Computed values

[r²SCAN+rVV10] rhombohedral RuCo₃Ge₃Si (space group R3, no. 146), neutral vacant Ge site, 32-atom supercell, elemental reference states (remark: doubtful: it includes the strain energy of another functional's geometry): defect formation energy = 1.31 eV
[PET-MAD-S 1.6 (machine-learned potential)] monoclinic Ag-Zn compound AgZn₄ (space group C2/m, no. 12): lowest optical phonon at the zone centre (negative if imaginary) = 79.86 cm⁻¹
[r2SCAN] AuGaTe3 (space group P-1), (001) surface, 12.5 Å film (remark: doubtful: the gap is so narrow that the bands may be crossed or inverted): theoretical smallest direct gap = 0.244 eV
[PBEsol] Hf5Ti2C7 (space group P-1): density of states within about 0.4 eV of the Fermi level = 0.156 states/eV per atom
[LDA+SOC] Ti₂AlC MAX phase: density of states within about 0.4 eV of the Fermi level = 0.415 states/eV per atom
[r2SCAN] orthorhombic Y-Ni-Sn compound Y₅Ni₂Sn (space group Fmmm, no. 69), neutral vacant Y site (14-fold site), 32-atom host supercell: density of states within about 0.4 eV of the Fermi level = 0.973 states/eV per atom
[PBEsol] TaIr (space group Pmma), Bi substituting for Ir (site 2 of 2), 1 in 12: density of states within about 0.4 eV of the Fermi level = 0.715 states/eV per atom
[vdW-DF3-opt1] AuSn3Te4 (space group R3m), neutral Te-on-Au antisite, 32-atom cell, from the pure elements (remark: doubtful: it includes the strain energy of another functional's geometry): defect formation energy = 0.36 eV